{"compound": "Ru₇IrSi₈", "space_group": "Fmmm", "method": "r2SCAN", "lattice constant a [Å]": 5.843, "b-axis length [Å]": 8.258, "c [Å]": 16.55}
{"compound": "CaMg₅P₄", "space_group": "P3̄m1", "system": "V_Mg⁰ center (site 1 of 3), calculated in a cell of 40 atoms", "method": "r2SCAN", "mean radial displacement of the defect's first coordination shell (positive outward) [Å]": 0.083, "maximum displacement of a host atom from its unrelaxed position [Å]": 0.174}
{"compound": "AgZnGa (100) surface", "space_group": "I4mm", "system": "12.1 Å thin film", "method": "HSE06", "remark": "doubtful: it includes the strain energy of another functional's geometry", "E_surf [J m⁻²]": 0.74}
{"compound": "BaPt₂GeBi (010) surface", "space_group": "P2₁/m", "system": "7.0 Å thin film", "method": "PBEsol", "E_surf [J m⁻²]": 0.75}